Simulation summary

diamond cubic elemental silicon (Fd-3m), Ge(Si)-Si(i) pair, charge +1, spin 1/2, about Cs symmetry, nucleus: Si with 4 Si at 2.35 to 2.46 Å and 1 Ge at 2.43 Å, 2.42 Å from the atom with the most spin by DD-PBE0 on HSE06 geometries (remark: this charge is never the stable one; the isotropic part lacks core polarization) => isotropic ²⁹Si hyperfine coupling a -39.8 MHz, axial ²⁹Si hyperfine coupling b (A∥ = a + 2b) -2.38 MHz
beta-trisilicon tetranitride, Ti(Si)-Va(N) pair, charge -3, spin 1, on the N site with 3 Si at a mean 1.74 Å, about Cs symmetry, nucleus: Si with 3 N at 1.79 to 1.84 Å and 1 Ti at 2.48 Å, 2.48 Å from the atom with the most spin, mean of 2 alike by r²SCAN on HSE06 geometries (remark: the ground state is unsure; the isotropic part lacks core polarization) => isotropic ²⁹Si hyperfine coupling a 64.6 MHz, axial ²⁹Si hyperfine coupling b (A∥ = a + 2b) -2.52 MHz
zinc-blende GeSi (F-43m), H(i) defect, an ordered alloy, charge 0, spin 1/2, about C3v symmetry, nucleus: Si with 1 H at 1.58 Å and 4 Ge at 2.39 to 2.75 Å, 2.75 Å from the atom with the most spin by HSE06 hybrid DFT (remark: this charge is never the stable one; probably depends on the cell's size; sensitive to the k-mesh; rough, as it's sensitive to the k-mesh; the isotropic part lacks core polarization) => isotropic ²⁹Si hyperfine coupling a -0.39 MHz, axial ²⁹Si hyperfine coupling b (A∥ = a + 2b) 1.81 MHz
4H-carborundum (P63mc), Cl(C) defect, 4H polytype, charge +2, spin 1/2, on the hexagonal site of C, about Cs symmetry, nucleus: Si with 4 C at 1.87 to 1.90 Å, 3.15 Å from the atom with the most spin, mean of 2 alike by r²SCAN on HSE06 geometries (remark: the isotropic part lacks core polarization) => isotropic ²⁹Si hyperfine coupling a -21.6 MHz, axial ²⁹Si hyperfine coupling b (A∥ = a + 2b) -1.51 MHz
alpha-quartz silicon(IV) oxide, B(Si)-Mg(Si) pair, charge 0, spin 1/2, about C1 symmetry, nucleus: Si with 4 O at 1.56 to 1.64 Å, 4.0 Å from the atom with the most spin by HSE06 hybrid DFT (remark: the isotropic part lacks core polarization) => isotropic ²⁹Si hyperfine coupling a -0.17 MHz, axial ²⁹Si hyperfine coupling b (A∥ = a + 2b) -0.24 MHz
disilicon dinitride oxide (Cmc21), Va(O)-Va(Si) pair, charge 0, spin 1, about C1 symmetry, nucleus: Si with 1 O at 1.63 Å and 3 N at 1.69 to 1.74 Å, 1.69 Å from the atom with the most spin, the higher in isotropic coupling's size of 2 such by r²SCAN on HSE06 geometries (remark: the ground state is unsure; the isotropic part lacks core polarization) => isotropic ²⁹Si hyperfine coupling a 16.0 MHz, axial ²⁹Si hyperfine coupling b (A∥ = a + 2b) -0.94 MHz